amorphous-phase InGaZnO4, O atom (bonded to 3 In and 1 Zn; 3.28 Å from the defect) at an O vacancy holding two H (charge +2; as one H on metal and a hydroxyl; the missing O was bonded to 1 Ga and 3 Zn; nearest metals Zn at 1.8 Å, Zn at 1.9 Å, Zn at 2.7 Å, Ga at 3.1 Å and In at 3.4 Å); HSE06 on r²SCAN geometries (remark: such values missed their lab check; a learned potential made the glass); quadrupole coupling C_Q of ¹⁷O: -3.62 MHz
amorphous 3:1:1 indium-gallium-zinc oxide, O atom (bonded to 2 In and 1 Ga at 1.90 to 2.15 Å), quenched sample no. 2, free of defects; DFT-r2SCAN (remark: such values missed their lab check; a learned potential made the glass); quadrupole coupling C_Q of ¹⁷O: 5.60 MHz; field-gradient asymmetry η: 0.66
amorphous 1:3:6 indium-gallium-zinc oxide, O atom (bonded to 1 Ga and 2 Zn; to 1 In and 3 Zn without the defect; 2.60 Å from the defect) at interstitial H (charge -1; as a hydroxyl; nearest metals Zn at 2.4 Å, Ga at 2.4 Å, Zn at 2.6 Å, Ga at 2.9 Å and Zn at 3.2 Å); LAK on r²SCAN geometries (remark: such values missed their lab check; a learned potential made the glass; it may ionize in a larger cell; metals trap two of the electrons, and in HSE06 such forms are almost never as stable as charge +1; the sign means little, as η is near 1); quadrupole coupling C_Q of ¹⁷O: 3.16 MHz
amorphous-phase Ga2O3, O atom (bonded to 3 Ga; 3.70 Å from the defect) at interstitial H (charge -1; as a hydroxyl; nearest metals Ga at 2.6 Å, Ga at 2.6 Å, Ga at 2.8 Å, Ga at 2.9 Å and Ga at 3.1 Å); HSE06 on r²SCAN geometries (remark: such values missed their lab check; a learned potential made the glass; metals trap two of the electrons, and in HSE06 such forms are almost never as stable as charge +1; includes a lasting rearrangement of the glass); quadrupole coupling C_Q of ¹⁷O: 5.78 MHz
amorphous Ga-Zn oxide (Ga:Zn = 2:1), O atom (bonded to 2 Ga and 1 Zn; 2.89 Å from the defect) at an O vacancy (charge 0; the missing O was bonded to 2 Ga and 1 Zn; nearest metals Ga at 1.5 Å, Ga at 1.7 Å, Zn at 2.2 Å, Ga at 3.2 Å and Ga at 3.3 Å); DFT-r2SCAN (remark: such values missed their lab check; a learned potential made the glass); quadrupole coupling C_Q of ¹⁷O: 5.40 MHz; field-gradient asymmetry η: 0.29
amorphous 2:1:2 indium-gallium-zinc oxide, O atom (bonded to 2 In and 1 Ga; 3.06 Å from the defect) at an O vacancy holding two H (charge +2; as one H on metal and a hydroxyl; the missing O was bonded to 3 In and 1 Ga; nearest metals Ga at 1.8 Å, In at 2.3 Å, In at 2.5 Å, In at 2.5 Å and Ga at 3.6 Å); LAK on r²SCAN geometries (remark: such values missed their lab check; a learned potential made the glass); quadrupole coupling C_Q of ¹⁷O: 5.71 MHz
amorphous 3:1:2 indium-gallium-zinc oxide, O atom (bonded to 2 In and 2 Zn; 3.19 Å from the defect) at an O vacancy holding one H (charge +1; as H on metal; the missing O was bonded to 3 In; nearest metals In at 2.0 Å, In at 2.3 Å, In at 2.5 Å, Zn at 3.6 Å and In at 3.7 Å); LAK on r²SCAN geometries (remark: such values missed their lab check; a learned potential made the glass); quadrupole coupling C_Q of ¹⁷O: 2.46 MHz
amorphous In-Ga oxide (In:Ga = 3:1), O atom (bonded to 3 In and 1 Ga; 2.73 Å from the defect) at an O vacancy (charge +2; the missing O was bonded to 2 In and 2 Ga; nearest metals In at 2.2 Å, Ga at 2.4 Å, In at 2.5 Å, Ga at 2.6 Å and Ga at 3.4 Å); DFT-r2SCAN (remark: such values missed their lab check; a learned potential made the glass; includes a lasting rearrangement of the glass); quadrupole coupling C_Q of ¹⁷O: 2.31 MHz; field-gradient asymmetry η: 0.88
amorphous 2:2:1 indium-gallium-zinc oxide, O atom (bonded to 1 In, 1 Ga and 1 Zn; 2.84 Å from the defect) at interstitial H (charge +1; as a hydroxyl; nearest metals Ga at 2.4 Å, In at 2.5 Å, Ga at 2.7 Å, Ga at 2.8 Å and In at 3.2 Å); DFT-r2SCAN (remark: such values missed their lab check; a learned potential made the glass; the sign means little, as η is near 1); quadrupole coupling C_Q of ¹⁷O: 4.93 MHz; field-gradient asymmetry η: 0.92
amorphous 4:2:3 indium-gallium-zinc oxide, O atom (of a hydroxyl; neighbours In at 2.08 Å (which has 6 O), In at 2.18 Å (5 O), Zn at 2.27 Å (5 O); H at 1.010 Å; 1.01 Å from the defect) at interstitial H (charge +1; as a hydroxyl; nearest metals Zn at 2.5 Å, Zn at 2.5 Å, In at 2.5 Å, Ga at 2.8 Å and Ga at 2.8 Å); DFT-r2SCAN (remark: such values missed their lab check; a learned potential made the glass); quadrupole coupling C_Q of ¹⁷O: 4.68 MHz; field-gradient asymmetry η: 0.58
amorphous In-Ga-Zn oxide (In:Ga:Zn = 1:4:1), O atom (bonded to 1 In and 3 Ga; 3.87 Å from the defect) at an O vacancy (charge +2; the missing O was bonded to 3 Ga; nearest metals Ga at 2.0 Å, Ga at 2.1 Å, Ga at 2.2 Å, Ga at 2.9 Å and Ga at 3.5 Å); HSE06 on r²SCAN geometries (remark: such values missed their lab check; a learned potential made the glass; includes a lasting rearrangement of the glass; the sign means little, as η is near 1); quadrupole coupling C_Q of ¹⁷O: -2.17 MHz
amorphous In-Ga-Zn oxide (In:Ga:Zn = 10:1:1), O atom (bonded to 3 In and 1 Zn; 3.12 Å from the defect) at an O vacancy holding two H (charge 0; as two H on metals; the missing O was bonded to 2 In, 1 Ga and 1 Zn; nearest metals Ga at 2.2 Å, Zn at 2.2 Å, In at 2.2 Å, In at 2.3 Å and In at 3.6 Å); DFT-r2SCAN (remark: such values missed their lab check; a learned potential made the glass); quadrupole coupling C_Q of ¹⁷O: -1.23 MHz; field-gradient asymmetry η: 0.80